Crystal & Space group & System & Theory & Remark & Result \\
\hline
free pair of neutral chromium and copper atoms & - & energetically most favorable electronic state identified & scalar-relativistic r2SCAN & - & HOMO energy at 0.6 Å -4.29 eV; HOMO energy at 0.7 Å -3.93 eV; HOMO energy at 0.8 Å -4.32 eV; HOMO energy at 0.9 Å -4.29 eV; HOMO energy at 1 Å -4.15 eV; HOMO energy at 1.1 Å -3.97 eV \\
a free-standing (111) film of 5 cation layers cut from polar orthorhombic (Pca21) Hf0.5Zr0.5O2 & - & polar axis c, Hf and Zr in alternate planes, bare & one-shot HSE06 on r2SCAN+rVV10 orbitals and geometries & not checked against measurements; the k-mesh can miss a band edge & χ (bulk CBM, P⁺ surface) 1.33 eV; bulk-based EA of the negatively polarized surface 3.23 eV \\
gas-phase reaction HfCl3(OEt) → HfCl3(OH) + C2H4 & - & - & CCSD(T)//PBE0-D3(BJ) & not checked against measurements & one-step enthalpy of the transition state relative to the reactants at 298 K 261.3 kJ mol⁻¹ \\
SiH3SiH2SiH2 on the Si-terminated (10-12) surface of TaSi2 & - & - & rev-vdW-DF2 & some starts fell apart, so it may be short-lived & net adsorbate charge (Bader partitioning of the electron density) -0.65 e; ΔΦ (after minus before adsorption) at one adsorbate per 1.53 nm² -0.28 eV; highest adsorbate normal-mode frequency (harmonic approximation) 2121 cm^-1 \\
dissociation of adsorbed AlH(CH3)2Br into Al(CH3)2Br* and H* on Al-terminated Al3Ti(110) & - & - & harmonic transition-state theory on optB88-vdW//rev-vdW-DF2 & the same calculation in rev-vdW-DF2 missed its lab check on barriers & log10 k_fwd (s⁻¹) at 200 °C 12.0; log10 k_fwd (s⁻¹) at 300 °C 12.1; log10 k_fwd (s⁻¹) at 400 °C 12.2 \\
β-Si3N4 & P63/m & B on Si's site next to B on Si's site, in its lowest form at each charge & HSE06 hybrid DFT & the supercell may bias an open shell's anisotropy; not checked against measurements & strain derivative of the defect formation energy, dE_f/dε, for biaxial tension in the (001) plane, q = -1, E_F at the VBM 290 meV/%; dE_f/dε for uniaxial stress ∥ [100] (ε > 0 in tension, q = -1, E_F = E_VBM, min. over orientations) 76 meV/%; max. dE_f/dε over orientations (uniaxial stress ∥ [100], tensile ε > 0, q = -1, E_F = E_VBM) 94 meV/% \\
gaseous Ru(chd)(CO)2⁺ & - & doublet, cation of: dicarbonyl(1,3-cyclohexadiene)ruthenium & ωB97X-D3(BJ) & - & stockholder (Hirshfeld) charge on Ru 0.38 e; Hirshfeld charge on the 1,3-cyclohexadiene ligand 0.45 e; stockholder (Hirshfeld) charge on each carbon monoxide ligand 0.08 e; Hirshfeld spin population on the Ru atom 0.95; Hirshfeld spin population on the 1,3-cyclohexadiene ligand 0.03; net spin population on each carbon monoxide ligand by Hirshfeld partitioning 0.01 \\
unsupported 6-cation-layer HfO2 (001) slab cleaved from the antipolar Pbca phase & - & Miller indices referred to a 10.0 × 5.2 × 5.0 Å cell, clean surface & r2SCAN+rVV10 & not checked against measurements & mean nearest-neighbor cation–anion distance in cation layer 1 from the surface (two-face average) 2.077 Å; mean nearest-neighbor cation–anion distance in cation layer 2 from the surface (two-face average) 2.129 Å; mean nearest-neighbor cation–anion distance in cation layer 3 from the surface (two-face average) 2.133 Å \\
an extra O atom in amorphous W4N & - & in one cell, at the most stable site, with nearby atoms W 2.01, W 2.02, W 2.07, W 2.10 Å away, without zero-point energy & RPBE on rescaled r2SCAN geometries & not checked against measurements; a learned potential made the glass & solution energy E_sol at the lowest-energy site (per atom, referenced to triplet O2 gas) -1.88 eV \\
Pca2₁ ZrO2 with an uncompensated oxygen-vacancy concentration of 6.25% of the O sublattice & - & Zr32O60 periodic cell, no epitaxial constraint, relaxed lattice & HSE06 hybrid DFT & not checked against measurements & calculated band gap (counting any defect levels) 1.98 eV \\
O vacancy decorated with NH near the interface of amorphous Al2O3 on amorphous InGaZnO4 & - & 0.2 Å deep in a-InGaZnO4, measured from interface 1 & TASK & one site in one model; a metastable level in HSE06; the glass itself may hold the carrier; the passivant doesn't stay bonded at the defect; includes a wider rearrangement of the stack; an unsure charge correction; the same calculation in HSE06 missed its lab check & defect level (+3/+2) above E_V of a-InGaZnO4 0.74 eV \\
SiHCH3_ad → CH3_ad + SiH_ad on ZrSi2(021) (Si-term., c < a < b) & - & - & harmonic transition-state theory on RPBE//rev-vdW-DF2 & - & log10 k_fwd (s⁻¹) at 200 °C -3.7; log10 k_fwd (s⁻¹) at 300 °C -0.9; log10 k_fwd (s⁻¹) at 400 °C 1.1; log10 k_b (s⁻¹ per site, unit coverages) at 300 °C -3.3 \\
the aqueous cleavage of the Sn-O bond of Sn(CH3)(OH)2-OSn(OH)2CH3 (a cluster model of a tin-oxo resist) by HCl & - & 3 further explicit waters, etchant at 1 mol/L, its parts already together, a path on which the metal first binds the new group & r2SCAN-D4/SMD//B3LYP-D4 & this method missed its lab check; includes the metal's uptake of water; the metal may hold too few waters; forms with a further bridge, which can be much lower, were left out & reactant-complex free energy at 25 °C, referenced to the free reactants -34.0 kJ mol⁻¹; G(TS1) − G(separated reactants) for Sn–Cl bond formation with H transfer at 25 °C -7.9 kJ mol⁻¹; G_rel of the intermediate after coordination of a new non-water ligand to the metal and before bond cleavage (25 °C, reference: separated reactants) -68.9 kJ mol⁻¹; Gibbs energy ΔG of the post-reactive complex relative to the reactants at infinite separation (25 °C) -52.8 kJ mol⁻¹ \\
clean Si(001)-(2×1) & - & reaction InCl3(g) → InCl2* + Cl* (dissociative adsorption; the two halves go to neighbouring atoms of two dimers in one row) at whichever two nearby dimer atoms give the lowest path (bare Si and bare Si), 2.36 nm² simulation cell & RPBE//r2SCAN+rVV10 & not checked against measurements; a state with two lone dangling bonds may have a lower, spin-polarized form; other bonds change too; the path was followed in a higher electronic state & E_rxn (product vs. separated reactants) -2.41 eV \\
aqueous Si-Si cleavage reaction between HF and the Si(OH)3-SiH2OH cluster model of silicon & - & 3 extra explicit H2O, [etchant] = 1 M, associative pathway & PBE0-D3(BJ)/SMD//B3LYP-D4 & this method missed its lab check; the change with temperature is unreliable & log10 of the per-bond transition state theory rate in s⁻¹ at 80 °C in 1 M etchant -0.8 \\
reaction Ti(CH3CH(CH3)OH)(CH3CH(CH3)O)(NH2)* → Ti(CH3CH(CH3)O)(NH2)* + CH3CH(CH3)OH* on N/Ti-terminated TiN(100) & - & - & harmonic transition-state theory on rev-vdW-DF2 & this method missed its lab check on barriers & log10 k_fwd (s⁻¹) at 200 °C 9.8; log10 k_fwd (s⁻¹) at 300 °C 10.3; log10 k_fwd (s⁻¹) at 400 °C 10.8; log10 k_b (s⁻¹ per site, unit coverages) at 300 °C 10.4 \\
gas-phase dissociative ionization e⁻ + AlMe(OMe) → Al(OMe)⁺ + CH3 + 2 e⁻ & - & - & PBE0-D3(BJ)//ωB97X-D3(BJ) & not checked against measurements & thermochemical threshold at 0 K 10.14 eV \\
a-InGaZnO4 (low density, 5.53 g/cc) & - & O atom (neighbours Ga at 1.85 Å (which has 4 O), In at 2.07 Å (4 O), In at 2.16 Å (5 O); 2.84 Å from the defect) at an O vacancy (charge +2; the missing O was bonded to 1 In, 1 Ga and 1 Zn; nearest metals Ga at 1.8 Å, Zn at 1.8 Å, In at 2.2 Å, Zn at 2.8 Å and Zn at 3.3 Å), spectral broadening 1 eV, measured ZnO peak used as the energy calibration standard & LAK with a full core hole on r2SCAN geometries & such values missed their lab check; a learned potential made the glass & X-ray absorption onset E_onset at the O K edge (0.25 Mb criterion) 531.20 eV; center of gravity of the O K-edge absorption from 528 to 548 eV 538.55 eV; photon energy of the 1st of 4 absorption maxima at the oxygen K edge 532.7 eV; O K-edge NEXAFS peak energy (2nd peak out of 4) 537.7 eV; O K-edge XANES peak position (peak 3 of 4) 540.5 eV; X-ray absorption peak energy E_p (O K edge, 4th of 4 peaks) 544.5 eV \\
Sn segregant at the O-terminated Rh(111)/SiO2(0001) coincidence interface (SiO2 as α-quartz) & - & substituting on the most open Rh site, one solute atom per 0.81 nm², matched at 13:4 surface cells, rotated by 13.9°, SiO2 strained by -1.5% and -1.5% & r2SCAN meta-GGA & not checked against measurements; an idealized interface, with no sites tried inside the SiO2 & segregation energy ΔE_seg from a bulk Rh substitutional site (negative if bound) -0.85 eV \\
H interstitial in 3:2:1 (In:Ga:Zn) amorphous In-Ga-Zn oxide & - & defect charge -1, H bridging Zn and In at 1.81 and 1.89 Å respectively, H to nearest O 2.38 Å & r2SCAN meta-GGA & a learned potential made the glass; this method's wavenumbers just missed their lab check & harmonic ν_max of H 1405 cm^-1; Q_B(H) -0.42 e \\
(0001) face of ruthenium with 25% of its hcp hollows filled by oxygen in a 2×2 superstructure & - & Zn atom (in C2H5Zn; bonded to C, and to 3 Ru of the surface) of the adsorbed product of the step ZnEt2 → ZnEt* + Et*, 0.99 nm⁻² coverage & RPBE ΔSCF on r2SCAN+rVV10 geometries & its lab check passed, but had no case like this; its calibration, in a metal, may not carry over; the product may have lower forms & E_B(Zn 2p3/2) (E_F = 0, calibrated to one experimental line) 1021.10 eV \\
Au_6/Ge(100)-p(2×2), clean, asymmetric dimers & - & most stable configuration found, no reaction with the surface & rev-vdW-DF2 & the same calculation in r2SCAN+rVV10 missed its lab check; rests on an intact structure that is metastable against reacting with the surface & energy per atom relative to the bulk metal 0.26 eV; mean adsorption energy per atom relative to free atoms (positive = exothermic) 3.11 eV; ΔE of fission into supported clusters of size 4 and 2 0.87 eV; ΔE of fission into supported clusters of size 3 and 3 0.68 eV \\
clean Co(0001) & - & ordered monolayer of the carboxylic acid C13H26O2 (R-COOH → RCOO* + ½ H2, R = dodecyl), grafting density 5.44 molecules/nm², 2 per simulation cell & rev-vdW-DF2 & not checked against measurements; uncertain by about 0.2 μB & adsorption-induced change in the spin magnetic moment of the ferromagnetic slab 0.0 μB per molecule \\
gas-phase dissociation Ru(dmbd)(CO) → Ru(dmbd) + CO & - & dmbd: 2,3-dimethylbutadiene & B2GP-PLYP-D3(BJ)//ωB97X-D3(BJ) & not checked against measurements & ΔE_diss(0 K) 2.45 eV \\